Calculations on I in place of one Al atom 2.8 Å below the Al-terminated RuAl(100) surface with RPBE on rescaled rev-vdW-DF2 geometries (remark: the same calculation in rev-vdW-DF2 missed its lab check on pure metals) yield a formation energy of substitutional I on the Al site relative to HI(g) − 1/2 H2(g) and Al(s) of 4.20 eV and a segregation energy relative to the equivalent site 5.8 Å below the surface (negative if this site is favored) of 0.47 eV.
Calculations on In substituting for one Si atom in the top layer of the Co/Si-terminated CoSi(100) surface with RPBE on rescaled rev-vdW-DF2 geometries (remark: the same calculation in rev-vdW-DF2 missed its lab check on pure metals; the clean slab may be magnetic) yield an E_subst for In replacing Si, with μ(In) = E(InH3, gas) − (3/2)E(H2, gas) and μ(Si) = E(solid Si) per atom of -0.96 eV.
With rev-vdW-DF2, we obtain for Ta in place of one Ru atom 2.3 Å below the stepped Ru(10-15) surface (remark: this method missed its lab check on pure metals) a ΔE_sub (Ta from Ta(s), Ru to Ru(s)) of -1.15 eV and a segregation energy relative to the equivalent site 3.9 Å below the surface (negative if this site is favored) of -0.27 eV.
Calculations on the Cl_Si defect 4.9 Å beneath the Ni/Si-terminated (111) surface of NiSi (shortest axis b, longest axis c) with BEEF-vdW on rescaled rev-vdW-DF2 geometries (remark: the same calculation in rev-vdW-DF2 missed its lab check on pure metals) yield a formation energy of substitutional Cl on the Si site relative to HCl(g) − 1/2 H2(g) and Si(s) of 3.13 eV.
With DFT (r2SCAN), we obtain for substitutional Ta on the W site in amorphous W2N (averaged over sites) (remark: not checked against measurements; a learned potential made the glass) a substitution energy relative to bulk Ta and bulk W of -0.68 eV.
Calculations on W_Si in PtSi(011) (Si termination, depth 5.1 Å) (shortest axis b, longest axis c) with r2SCAN+rVV10 on rescaled rev-vdW-DF2 geometries (remark: the same calculation in rev-vdW-DF2 missed its lab check on pure metals) yield a ΔE_sub (W from W(s), Si to Si(s)) of 3.82 eV.
Calculations on substitutional F on the Si site 2.3 Å below the Mo/Si-terminated (110) surface of tetragonal MoSi2 with r2SCAN+rVV10 on rescaled rev-vdW-DF2 geometries (remark: the same calculation in rev-vdW-DF2 missed its lab check on pure metals) yield a formation energy of substitutional F on the Si site relative to HF(g) − 1/2 H2(g) and Si(s) of 3.46 eV and a segregation energy relative to the equivalent site 4.5 Å below the surface (negative if this site is favored) of 0.00 eV.
Calculations on substitutional Mo at the Nb site 4.1 Å below the Si-terminated NbSi2(10-12) surface with RPBE on rescaled rev-vdW-DF2 geometries (remark: the same calculation in rev-vdW-DF2 missed its lab check on pure metals) yield a ΔE_sub (Mo from Mo(s), Nb to Nb(s)) of 0.31 eV.
Calculations on substitutional Ni at a top-layer Al site of the Al-terminated γ-TiAl(110) surface (indices in the basis of the four-atom cell's lattice vectors) with r2SCAN+rVV10 on rescaled rev-vdW-DF2 geometries (remark: the same calculation in rev-vdW-DF2 missed its lab check on pure metals; the slab may have a lower magnetic state) yield a Ni-for-Al replacement energy (reference states: ferromagnetic solid for Ni, elemental solid for Al) of 0.57 eV and a segregation energy relative to the equivalent site 5.5 Å below the surface (negative if this site is favored) of -0.01 eV.
Calculations on substitutional Mg on the W site in amorphous W2N (averaged over sites) with DFT (r2SCAN) (remark: not checked against measurements; a learned potential made the glass) yield a substitution energy relative to bulk Mg and bulk W of 0.50 eV.
With PBEsol on r2SCAN geometries, we obtain for substitutional B on the Ti site in amorphous Ti42C17N41 (averaged over sites) (remark: not checked against measurements; a learned potential made the glass) a substitution energy relative to bulk B and bulk Ti of 2.77 eV.
Calculations on Cu(110) with one Cu atom 3.7 Å below the surface replaced by N (nitrogen relaxes away from the ideal site) with BEEF-vdW on rescaled rev-vdW-DF2 geometries (remark: the same calculation in rev-vdW-DF2 missed its lab check on pure metals) yield an E_subst for N replacing Cu, with μ(N) = E(NH3, gas) − (3/2)E(H2, gas) and μ(Cu) = E(solid Cu) per atom of 3.60 eV.
With rev-vdW-DF2, we obtain for Pd(111) with one Pd atom 2.3 Å below the surface replaced by Ta (remark: this method missed its lab check on pure metals) a ΔE_sub (Ta from Ta(s), Pd to Pd(s)) of -3.45 eV and a segregation energy relative to the equivalent site 4.5 Å below the surface (negative if this site is favored) of -0.28 eV.
With r2SCAN+rVV10 on rescaled rev-vdW-DF2 geometries, we obtain for Co in place of one Ir atom 0.7 Å below the stepped Ir(211) surface (remark: the same calculation in rev-vdW-DF2 missed its lab check on pure metals) a Co-for-Ir replacement energy (reference states: ferromagnetic solid for Co, elemental solid for Ir) of -0.03 eV and a segregation energy relative to the equivalent site 4.6 Å below the surface (negative if this site is favored) of -0.17 eV.
With BEEF-vdW on rescaled rev-vdW-DF2 geometries, we obtain for Br in place of one Rh atom 4.5 Å below the stepped Rh(211) surface (remark: the same calculation in rev-vdW-DF2 missed its lab check on pure metals) a formation energy of substitutional Br on the Rh site relative to HBr(g) − 1/2 H2(g) and Rh(s) of 3.28 eV.
Calculations on substitutional C at the Zr site 4.3 Å below the Si-terminated ZrSi2(021) surface (axes c < a < b, C relaxes off the site) with r2SCAN+rVV10 on rescaled rev-vdW-DF2 geometries (remark: the same calculation in rev-vdW-DF2 missed its lab check on pure metals) yield a ΔE_sub for C replacing Zr, with μ(C) = E(CH4, gas) − 2 E(H2, gas) and μ(Zr) = E(solid Zr) per atom of 6.40 eV and a segregation energy relative to the equivalent site 4.6 Å below the surface (negative if this site is favored) of -0.46 eV.
With BEEF-vdW on rescaled rev-vdW-DF2 geometries, we obtain for Rh substituting for one Si atom at a depth of 0.6 Å in Si-terminated C54 TiSi2(111) (Rh relaxes to an off-site position, axes chosen so that a < b < c) (remark: the same calculation in rev-vdW-DF2 missed its lab check on pure metals; the clean surface is partly reconstructed; metastable, as a structure with a displaced host atom lies lower) a ΔE_sub (Rh from Rh(s), Si to Si(s)) of 0.54 eV and a segregation energy relative to the equivalent site 4.4 Å below the surface (negative if this site is favored) of 0.01 eV.
With r2SCAN+rVV10 on rescaled rev-vdW-DF2 geometries, we obtain for S in place of one Ir atom 0.3 Å below the Al/Ir-terminated IrAl(110) surface (S relaxes off the site) (remark: the same calculation in rev-vdW-DF2 missed its lab check on pure metals; metastable, as the impurity lies lower away from the site) an E_f(S_Ir) referenced to H2S(g) − H2(g) and solid Ir of 0.08 eV and a segregation energy relative to the equivalent site 4.4 Å below the surface (negative if this site is favored) of -4.17 eV.
With rev-vdW-DF2, we obtain for a single Hf_Al defect in the first atomic layer of Al3Sc(111) (Al/Sc termination) (remark: this method missed its lab check on pure metals) a ΔE_sub (Hf from Hf(s), Al to Al(s)) of 1.16 eV and a segregation energy relative to the equivalent site 4.9 Å below the surface (negative if this site is favored) of -0.02 eV.
With RPBE on rescaled rev-vdW-DF2 geometries, we obtain for substitutional Mo at the Ir site 3.5 Å below the Si-terminated IrSi(011) surface (shortest axis b, longest axis c) (remark: the same calculation in rev-vdW-DF2 missed its lab check on pure metals) a ΔE_sub (Mo from Mo(s), Ir to Ir(s)) of 1.32 eV.
Calculations on substitutional F at the Ni site 1.4 Å below the Al-terminated NiAl(100) surface (fluorine relaxes away from the ideal site) with rev-vdW-DF2 (remark: this method missed its lab check on pure metals; the clean slab may be magnetic; metastable, as the impurity lies over 1 eV lower away from the site) yield an energy to replace nickel with fluorine, using ferromagnetic solid nickel and gas-phase HF minus ½ H2 as reservoirs of 1.28 eV.
Calculations on Al substituting for one Pt atom in the first layer of the Pt(111) surface with r2SCAN+rVV10 on rescaled rev-vdW-DF2 geometries (remark: the same calculation in rev-vdW-DF2 missed its lab check on pure metals) yield a ΔE_sub (Al from Al(s), Pt to Pt(s)) of -2.66 eV and a segregation energy relative to the equivalent site 4.6 Å below the surface (negative if this site is favored) of 0.40 eV.
With r2SCAN+rVV10 on rescaled rev-vdW-DF2 geometries, we obtain for P in place of one Co atom in the top plane of the Co/Si-terminated CoSi2(110) surface (remark: the same calculation in rev-vdW-DF2 missed its lab check on pure metals) a substitutional formation energy E_f (μ_P from gaseous PH3 minus 3/2 H2, μ_Co from ferromagnetic solid Co) of -0.19 eV and a segregation energy relative to the equivalent site 3.8 Å below the surface (negative if this site is favored) of -1.53 eV.
Calculations on Sb in place of one Si atom in the top plane of the Si-terminated MnP-type RhSi(011) surface (axes b < a < c) with rev-vdW-DF2 (remark: this method missed its lab check on pure metals) yield an E_subst for Sb replacing Si, with μ(Sb) = E(SbH3, gas) − (3/2)E(H2, gas) and μ(Si) = E(solid Si) per atom of -1.66 eV and a segregation energy relative to the equivalent site 4.2 Å below the surface (negative if this site is favored) of -1.54 eV.